* Ba₂YAlO₅ (Imma): MACE-MPA-0 (machine-learned potential) (remark: without LO-TO splitting) highest-frequency Γ mode without LO–TO splitting 741 1/cm
* CsH₂As (C2): PET-MAD-S 1.6+D3(BJ) (machine-learned potential) (remark: without LO-TO splitting) highest-frequency Γ mode without LO–TO splitting 2061 1/cm
* VMo₄ (R3̄m): DFT (PBEsol) (remark: without LO-TO splitting) highest-frequency Γ mode without LO–TO splitting 272 1/cm
* TiWCu (I4mm): DFT (PBEsol) (remark: without LO-TO splitting) highest-frequency Γ mode without LO–TO splitting 259 1/cm
* Ga₄Sb₃P (P4̄3m), -4.5% uniaxial strain along [111], other dimensions held: DFT (r2SCAN) (remark: without LO-TO splitting) highest-frequency Γ mode without LO–TO splitting 343 1/cm
* PtAg₃ (Pm3̄m), -1% uniaxial strain along [001]: WC (remark: without LO-TO splitting) highest-frequency Γ mode without LO–TO splitting 193 1/cm
* Al₅P₂AsN₂ (I4̄m2), at 3 GPa: r2SCAN+D4 (remark: without LO-TO splitting) highest-frequency Γ mode without LO–TO splitting 635 1/cm
* ScHf4N4 (I4/m): PET-OMat-S (machine-learned potential) (remark: without LO-TO splitting) highest-frequency Γ mode without LO–TO splitting 545 1/cm